{"formula": "La3Cu4Si4", "sg": "Immm, orthorhombic", "xc": "DFT-r2SCAN", "colour CIELAB (L*)": 75, "colour CIELAB (a*)": 0.00, "colour CIELAB (b*)": -1, "colour CIELAB (C*)": 1}
{"formula": "Zr3Be2B4", "sg": "C2/m, monoclinic", "xc": "DFT-r2SCAN", "volume [Å³ per atom]": 11.2}
{"formula": "Ca2PdPtGe4", "sg": "Amm2, orthorhombic", "xc": "DFT-r2SCAN", "interband ε2 (0.5 eV)": 67, "interband ε2 (0.75 eV)": 28, "interband ε2 (1 eV)": 16, "interband ε2 (1.25 eV)": 14, "interband ε2 (1.5 eV)": 14, "interband ε2 (2 eV)": 13}
{"formula": "KLiPuCl5", "sg": "C2/c, monoclinic", "xc": "r2SCAN+rVV10", "distance to the next valence band of its spin [eV]": 0.00, "distance to the valence top of the other spin [eV]": 2.49}
{"formula": "Co2IO6", "sg": "P2/m, monoclinic", "xc": "r2SCAN+U", "mean Bader basin volume (Co) [Å³]": 8.5, "mean Bader basin volume (I) [Å³]": 8.6, "mean Bader basin volume (O) [Å³]": 12.9}
{"formula": "BaGe2S5", "sg": "Fd-3m", "xc": "r2SCAN+rVV10", "quadrupole coupling size (Ge) [MHz]": 24.1, "highest NQR line (Ge) [MHz]": 4.01}
{"formula": "Ca3La5Se8", "sg": "R-3m, rhombohedral", "xc": "r2SCAN+rVV10", "mean Bader basin volume (Ca) [Å³]": 13.9, "mean Bader basin volume (La) [Å³]": 23.5, "mean Bader basin volume (Se) [Å³]": 34.6}
{"formula": "Ti2CrCo", "sg": "Fm-3m", "xc": "DFT-r2SCAN", "unscreened plasma energy of free electrons [eV]": 4.89, "lowest plasmon [eV]": 15.90, "plasmonic quality −ε1/ε2 at 633 nm": 0.21, "sunlight absorbed by an opaque piece [%]": 43, "daylight through a 10 nm film [%]": 25, "mean interband ε2 from 800 to 2500 nm": 31}